V_O–N complex near the a-SiO2/a-InGaZnO4 interface, at a depth of 6.4 Å in amorphous InGaZnO4 from interface 1 / HSE06 (remark: one site in one model; a nearby site is lower; a lower state of another sort isn't counted; a lower structure may be missing; not checked against measurements) / binding energy (positive if bound) relative to a free N atom (charge +2 before and after): 3.20 eV / binding energy (positive if bound) relative to a free N atom (Fermi level at the CBM of amorphous InGaZnO4): 4.76 eV
hydroxylated MgO(111), with 13.1 bridging OH per nm², band of the O-H stretch of weakly hydrogen-bonded OH bonded to three Mg (3 modes per cell) at the reacting site after the step O-H* + HfCl4 → O-HfCl3* + HCl, cell covering 0.9 square nanometres / rev-vdW-DF2 (remark: the product may have lower forms) / mean length of the stretching bonds: 0.975 Å
otherwise hydrogen-terminated 4H-SiC(0001) surface with steps one bilayer high, reaction NH2* → NH2(g) (desorption of a radical) at a surface C atom at a step's edge, neighbouring C capped by H, 2.62 nm² simulation cell / HSE06-D3(BJ)//r2SCAN+rVV10 (remark: not checked against measurements) / desorption energy: 3.26 eV
hexagonal InN (P6_3mc), antimony on an indium site at an I1-type (0001) stacking fault, defect charge of 0 / PBEsol on r2SCAN geometries (remark: not checked against measurements; the reference site may not be converged; the charge may not stay on the guest) / segregation energy (on the site nearest the fault plane, negative if bound): -0.066 eV
zinc blende Ge0.5Si0.5, hydrogen in an interstitial position (H(i)) / HSE06 / distance from the H atom to its nearest neighbour, Si (charge +1): 1.56 Å / distance from the H atom to its nearest neighbour, Si (charge -1): 1.62 Å
clean (001) surface of C54-type TiSi2, reaction C2H3O2* → C2H3O* + O* at a full inhibitor layer of acetic acid (bound by AcOH → C2H3O2* + H*; 3.2 per nm²), cell footprint 1.57 nm² / r2SCAN+rVV10 (remark: this method missed its lab check on layers' densities and losses; the products may lie far above their lowest places; the slab has a lower form) / reaction energy (to the adsorbed products): 0.14 eV
a-InGaZnO4 (6.9 OH/nm²), C atom (in CH3Ga; bonded to 3 H and Ga) of the adsorbed product of the step O-H* + O-GaMe2* → (O)2GaMe* + CH4 (earlier: GaMe3 binds at O-H and loses Me as CH4), at a coverage of 0.86/nm² / HSE06 ΔSCF on r2SCAN+rVV10 geometries (remark: not checked against measurements; one small patch, and a learned potential made the glass; the surface is metastable, as it has a lower form; the product may have lower forms) / core-level C 1s binding-energy shift (relative to C bonded to 3 H and Ga in gaseous GaMe3): -0.42 eV
TiO2 (amorphous), reaction Ti-O + H2 → Ti-H + H-O of one molecule with one Ti-O bond, min. found across such bonds / r2SCAN+rVV10 (remark: barely checked against measurements; a learned potential made the glass; probably about 0.2 eV too low, to judge by coupled cluster on molecules; the search is unsure in glasses with a metal; reducing the cations instead may be far more favourable; the attacked bond doesn't fully break) / transition-state energy (relative to the free gas and the empty glass): 1.13 eV
SrTiO3 (perovskite, 4 f.u. cell, 1 Ba in place of Sr), stress-free, space group Pm, pseudocubic axes a ≤ b ≤ c / PBEsol on r2SCAN+rVV10 geometries (remark: not checked against measurements; a lower form of the perovskite cell exists) / mean Born effective charge of Ba along a: 2.73 e / mean Born effective charge of Ba along b: 2.76 e / mean Born effective charge of Ba along c: 2.76 e / mean Born effective charge of Sr along a: 2.57 e / mean Born effective charge of Sr along b: 2.57 e / mean Born effective charge of Sr along c: 2.57 e
amorphous InGaZnO_x (In/Ga/Zn molar ratio 2/1/1), nearest metal to an H on metal at an O vacancy holding one H (charge +1) / r2SCAN ΔSCF (remark: not checked against measurements; a learned potential made the glass; some sites include a lasting rearrangement of the glass) / scatter (1σ) of the core-level In 3d binding-energy shift (over 7 sites where that is In): 0.16 eV / scatter (1σ) of the core-level Zn 2p binding-energy shift (over 6 sites where that is Zn): 0.24 eV
(001) SrO/BaO superlattice in the rock-salt structure, alternating 2 and 1 cation planes, zero stress / HSE06 on r2SCAN+rVV10 geometries (remark: not checked against measurements) / energy relative to 0.667 rock-salt SrO + 0.333 rock-salt BaO: 67.0 meV per formula unit
aqueous conversion of [Ta(C2H4O2)(OH)3(H2O)] (distorted octahedral, singlet, ligand bound by 2 alcohol O) to [Ta(C2H5O2)(OH)4(H2O)] (octahedral, singlet, ligand bound by 1 alcohol O, protonated at alcohol O), balanced by liquid water; ligand, in any protonation state: ethylene glycol / PBE0-D3(BJ)/SMD//B3LYP-D4 with no outer waters (remark: not checked against measurements) / standard Gibbs energy change at 25 °C: 15.6 kJ/mol
reaction Ru(C2H5)Cp(CO)2* → RuCp(CO)2* + C2H5* on Ru(0001) precovered with 5.0 O per nm², 1.59 nm² of surface per periodic cell / harmonic transition-state theory on r2SCAN+rVV10//rev-vdW-DF2 (remark: the same calculation in rev-vdW-DF2 missed its lab check on clean surfaces' barriers; may be too fast, as any rise to the separated fragments isn't counted) / log10 of the forward rate constant in s⁻¹ (200 °C): 6.7 / log10 of the forward rate constant in s⁻¹ (300 °C): 7.8 / log10 of the forward rate constant in s⁻¹ (400 °C): 8.6 / log10 of the reaction probability per collision from the gas (300 °C, if the layer doesn't block it): 0.0
clean Mo(110) surface after uptake of 10.7 S atoms/nm², simulation cell with a 0.84 nm² cross-section parallel to the surface / r2SCAN+rVV10 (remark: from a provisional projection) / mean ICOHP of the intact back bonds to Mo before the modification (surface Mo bonded to 2 S of the added atoms): -2.27 eV / mean ICOHP of the intact back bonds to Mo after the modification (surface Mo bonded to 2 S of the added atoms): -2.09 eV
gas-phase ion-pair formation e⁻ + NiCpF → NiF⁻ + Cp⁺ + e⁻ / r2SCAN-D4//ωB97X-D3(BJ) (remark: not checked against measurements; a ground state's spin is unsure) / thermochemical threshold energy at 0 K: 10.46 eV
amorphous InGaZnO_x (In/Ga/Zn molar ratio 1/3/2), O atom (bonded to 1 In, 1 Ga and 1 Zn at 1.80 to 2.11 Å), defect-free, melt-quenched sample 4 / r2SCAN (remark: such values missed their lab check; a learned potential made the glass) / quadrupole coupling C_Q of ¹⁷O: 5.10 MHz / field-gradient asymmetry η: 0.30
aqueous-phase Ge–F hydrolysis of [GeF4–F]⁻ with H3O⁺ acting as the acid, 1 M etchant, 3 more waters treated explicitly, associative channel / ωB97M-V/C-PCM//B3LYP-D4 (remark: this method missed its lab check) / Gibbs energy of the reactant complex relative to the separated reactants (25 °C): 27.9 kJ/mol / Gibbs energy of the intermediate relative to the separated reactants (adduct, 25 °C): 14.9 kJ/mol / Gibbs energy of the second transition state relative to the separated reactants (Ge-F breaks and 2 H transfers, 25 °C): 58.2 kJ/mol / Gibbs energy of the product complex relative to the separated reactants (25 °C): 21.3 kJ/mol
clean Si(001)-2×1, band of the rock of NH2 bonded to Si (one mode per cell) at the reacting site after the step NH3(g) → NH2* + H* (at the two atoms of one dimer (bare Si and bare Si)), 2.4 nm² cell / PBEsol (remark: the product may have lower forms) / harmonic wavenumber: 785 cm-1
monoclinic ordered In0.125Al0.875N (Cm), magnesium in an interstitial position (Mg(i)), ordered alloy / r2SCAN with HSE06 band edges (remark: a lower state may be missing; a further charge may be stable) / highest stable charge: 2 e / lowest stable charge: 1 e
dissociation of adsorbed SiH3F into adsorbed SiH2F and an adsorbed H atom on Si-terminated MnP-type RhSi(011) (axes b < a < c) / optB88-vdW//rev-vdW-DF2 (remark: the same calculation in rev-vdW-DF2 missed its lab check; no saddle was found on the path) / energy of the proposed path's top above the adsorbed reactant: 0.21 eV / energy of the proposed path's top relative to the gas-phase reactant: -0.37 eV
gas-phase reaction MnCp(vtms)(CO)2 → MnCp(vtms)(CO) + CO, vtms: vinyltrimethylsilane / a collision-limit estimate on ωB97M-V//PBE0-D3(BJ) (remark: not checked against measurements; the functionals disagree widely) / log10 of an upper bound on the high-pressure rate constant in s⁻¹ (200 °C): 5.8 / log10 of an upper bound on the high-pressure rate constant in s⁻¹ (300 °C): 8.1 / log10 of an upper bound on the high-pressure rate constant in s⁻¹ (400 °C): 9.7
V_O–N complex near the a-Al2O3/a-InGa3Zn2O8 interface, at a depth of 0.8 Å in amorphous InGa3Zn2O8 from interface 2 / HSE06 (remark: one site in one model; a lower electronic state wasn't relaxed; includes a wider rearrangement of the stack; this method missed its lab check) / transition level above valence band of amorphous InGa3Zn2O8 (+4/+3): 1.21 eV / transition level above valence band of amorphous InGa3Zn2O8 (+3/+1): 1.46 eV
gas-phase reaction AlMe2(iPr) → AlMe2 + iPr / r2SCAN-D4//PBE0-D3(BJ) (remark: not checked against measurements) / bond dissociation enthalpy at 298 K: 267.9 kJ/mol
gaseous Cu(hfac), name: (hexafluoroacetylacetonato)copper / B2GP-PLYP-D3(BJ)//ωB97X-D3(BJ) (remark: not checked against measurements; the double hybrid and the other functionals disagree) / vertical ionization energy: 10.08 eV / adiabatic ionization energy: 9.60 eV
gaseous phenol, C atom (bonded to O and 2 C), free molecule / HSE06 ΔSCF on r2SCAN+rVV10 geometries / core-level C 1s binding energy (from the vacuum level, calibrated to one measured line): 292.13 eV / core-level C 1s binding-energy shift (relative to C bonded to 4 H in gaseous CH4): 1.29 eV
an O vacancy near the interface of Al2O3 on Al0.25Ga0.75N(0001), 3.6 Å into the amorphous Al2O3 from interface 1, the Ga face, (0001), of Al0.25Ga0.75N against Al2O3, at a site bonded to 3 Al / HISS (remark: one site in one model; includes a wider rearrangement of the stack; not converged with the cell's size; a lower structure may be missing; the same calculation in HSE06 missed its lab check) / transition level above valence band of Al0.25Ga0.75N (+2/0): 3.69 eV
alpha-quartz SiO2 (P3221), interstitial Au, charge +2, spin 1/2, about C2 symmetry, nucleus: Si with 4 O at 1.57 to 1.70 Å, 2.88 Å from the atom with the most spin, mean of 2 alike / r2SCAN on HSE06 geometries / net spin on the atom (in its Voronoi cell): -0.002 electrons
the reaction SiClN(C(CH3)(NCH3))(CH3)* → Me-amd* + SiCl* on Si-terminated IrSi(011) (axes b < a < c), Me-amd: N,N'-dimethylacetamidinate / rev-vdW-DF2 / N-Si distance in the transition state (breaking bond): 2.44 Å / magnitude of the transition state's imaginary frequency (rigid slab): 67 cm-1 / net Bader charge on the adsorbate in the transition state: -0.01 e / zero-point correction to the forward barrier: -0.04 eV
amorphous Ta2O5 with 4.7 OH per nm², tricarbonyl(trimethylenemethane)ruthenium adsorbed on a full inhibitor layer of ethanol (bound by EtOH + OH* → C2H5O* + H2O; 4.7 per nm²), 1.27 nm² cell, gas at 10 Pa / transition-state theory on rev-vdW-DF2//r2SCAN+rVV10 (remark: not checked against measurements; one patch of a glass that a learned potential made; the slab has a lower form; with estimated vibrations) / log10 of the equilibrium fractional coverage by the intact molecule, ignoring reactions (250 °C): -10.5
gas-phase reaction SnH3(NEt2) → SnH3 + NEt2 / r2SCAN-D4//PBE0-D3(BJ) (remark: not checked against measurements) / bond dissociation enthalpy at 298 K: 218.9 kJ/mol
an O vacancy in amorphous In-Zn oxide (In:Zn = 1:3), mean over sites / HSE06 (remark: a learned potential made the glass; not checked against measurements) / lowest single-hop barrier (charge +2, the vacancy moves): 0.57 eV
aluminum-doped Hf0.5Zr0.5O2, monoclinic P21/c polymorph, 6.25% cation-site substitution, 1.56% of O sites vacant as compensation, epitaxial constraint: polar phase (001), biaxial strain -2%, orientation of lowest energy for this phase, 1 SQS, Hf15Zr15Al2O63 / r2SCAN+rVV10 / effective coordination number of O: 3.3 / mean bond length of O: 2.098 Å